Calculated properties

[r2SCAN+rVV10] NiPdTe₄ (P2/m, #10): volume-specific absorption cross-section σ_abs/V of a small sphere in H₂O (400–700 nm) = 18 μm²/μm³, volume-specific absorption cross-section σ_abs/V of a small sphere in H₂O (700–1350 nm) = 3.4 μm²/μm³
[DFT-r2SCAN] La4Pd2Au5 (P2/m): volume-specific absorption cross-section σ_abs/V of a small sphere in H₂O (400–700 nm) = 21 μm²/μm³, volume-specific absorption cross-section σ_abs/V of a small sphere in H₂O (700–1350 nm) = 7.5 μm²/μm³
[r2SCAN+rVV10] Sr₃Mg₂Bi₄ (C2/m, #12): volume-specific absorption cross-section σ_abs/V of a small sphere in H₂O (400–700 nm) = 6.3 μm²/μm³, volume-specific absorption cross-section σ_abs/V of a small sphere in H₂O (700–1350 nm) = 1.8 μm²/μm³
[DFT-r2SCAN] CaPd₄In₆ (P-6m2, #187): volume-specific absorption cross-section σ_abs/V of a small sphere in H₂O (400–700 nm) = 23 μm²/μm³, volume-specific absorption cross-section σ_abs/V of a small sphere in H₂O (700–1350 nm) = 3.2 μm²/μm³
[DFT-r2SCAN] La₂Pt₄Zn₃Ge (P-4m2, #115): volume-specific absorption cross-section σ_abs/V of a small sphere in H₂O (400–700 nm) = 19 μm²/μm³, volume-specific absorption cross-section σ_abs/V of a small sphere in H₂O (700–1350 nm) = 5.6 μm²/μm³
[DFT-r2SCAN] NiIr (P-6m2, #187): volume-specific absorption cross-section σ_abs/V of a small sphere in H₂O (400–700 nm) = 9.7 μm²/μm³, volume-specific absorption cross-section σ_abs/V of a small sphere in H₂O (700–1350 nm) = 3.0 μm²/μm³
[r2SCAN+rVV10] Sr₂NiIrGe₂ (Ibam, #72): volume-specific absorption cross-section σ_abs/V of a small sphere in H₂O (400–700 nm) = 25 μm²/μm³, volume-specific absorption cross-section σ_abs/V of a small sphere in H₂O (700–1350 nm) = 7.8 μm²/μm³
[DFT-r2SCAN] MgRh₈ (I4/mmm, #139): volume-specific absorption cross-section σ_abs/V of a small sphere in H₂O (400–700 nm) = 8.1 μm²/μm³, volume-specific absorption cross-section σ_abs/V of a small sphere in H₂O (700–1350 nm) = 1.8 μm²/μm³
[DFT-r2SCAN] Sr₂RhIr₃Sn₄ (P-4m2, #115): volume-specific absorption cross-section σ_abs/V of a small sphere in H₂O (400–700 nm) = 25 μm²/μm³, volume-specific absorption cross-section σ_abs/V of a small sphere in H₂O (700–1350 nm) = 5.2 μm²/μm³
[r2SCAN+rVV10] Y₂InAs (Cmcm, #63): volume-specific absorption cross-section σ_abs/V of a small sphere in H₂O (400–700 nm) = 14 μm²/μm³, volume-specific absorption cross-section σ_abs/V of a small sphere in H₂O (700–1350 nm) = 7.8 μm²/μm³
[DFT-r2SCAN] HfMoN (P4/nmm, #129): volume-specific absorption cross-section σ_abs/V of a small sphere in H₂O (400–700 nm) = 11 μm²/μm³, volume-specific absorption cross-section σ_abs/V of a small sphere in H₂O (700–1350 nm) = 6.8 μm²/μm³
[DFT-r2SCAN] Ca₂Au₂Al₃ (C2/m, #12): volume-specific absorption cross-section σ_abs/V of a small sphere in H₂O (400–700 nm) = 18 μm²/μm³, volume-specific absorption cross-section σ_abs/V of a small sphere in H₂O (700–1350 nm) = 5.8 μm²/μm³
[DFT-r2SCAN] Y₂Mg₃Zn₂ (C2/m, #12): volume-specific absorption cross-section σ_abs/V of a small sphere in H₂O (400–700 nm) = 25 μm²/μm³, volume-specific absorption cross-section σ_abs/V of a small sphere in H₂O (700–1350 nm) = 5.5 μm²/μm³
[DFT-r2SCAN] Ca₂MgIr₂Al (Ibam, #72): volume-specific absorption cross-section σ_abs/V of a small sphere in H₂O (400–700 nm) = 19 μm²/μm³, volume-specific absorption cross-section σ_abs/V of a small sphere in H₂O (700–1350 nm) = 5.0 μm²/μm³
[DFT-r2SCAN] Ta₁₁Ru (Immm, #71): volume-specific absorption cross-section σ_abs/V of a small sphere in H₂O (400–700 nm) = 14 μm²/μm³, volume-specific absorption cross-section σ_abs/V of a small sphere in H₂O (700–1350 nm) = 4.9 μm²/μm³
[DFT-r2SCAN] Ti₂CuGa₃ (Fmmm, #69): volume-specific absorption cross-section σ_abs/V of a small sphere in H₂O (400–700 nm) = 12 μm²/μm³, volume-specific absorption cross-section σ_abs/V of a small sphere in H₂O (700–1350 nm) = 5.6 μm²/μm³